First-principles data

With optB88-vdW, we obtain for Cs2CdSn3Se8 [No. 19] a heat of formation of -0.7 eV per atom.